SnTe5 [P2/m] by r2SCAN+rVV10 → band center ε_5p − E_F of occupied Te states -3.02 eV
monoclinic La2YScP4 [P2/m, no. 10] by r²SCAN → band center ε_3p − E_F of occupied P states -1.89 eV
tetragonal LaMn2As2 [I4/mmm, no. 139] by r²SCAN → band center ε_4s − E_F of occupied As states -11.77 eV, n(As 4p) per atom summed over filled states 4.0, band center ε_4p − E_F of occupied As states -3.73 eV
trigonal Bi4AuTe7 [P-3m1, no. 164] by r2SCAN+rVV10 → band center ε_5s − E_F of occupied Te states -10.99 eV, n(Te 5p) per atom summed over filled states 4.3, band center ε_5p − E_F of occupied Te states -2.56 eV
monoclinic Hf4SiTe5 [C2/m, no. 12] by r2SCAN+rVV10 → band center ε_5p − E_F of occupied Te states -3.04 eV
monoclinic Sc2Mn4Si3C3 [C2/c, no. 15] by r²SCAN → band center ε_2p − E_F of occupied C states -4.21 eV
triclinic In2Ti3Se6 [P-1, no. 2] by r²SCAN → band center ε_4p − E_F of occupied Se states -3.45 eV
monoclinic LiLa2Te4 [P2_1/m, no. 11] by r2SCAN+rVV10 → band center ε_5p − E_F of occupied Te states -2.98 eV
Hf2CTe [R3m] by r²SCAN → band center ε_5p − E_F of occupied Te states -4.56 eV
rhombohedral TiSnS2 [R-3m, no. 166] by r²SCAN → band center ε_3p − E_F of occupied S states -4.02 eV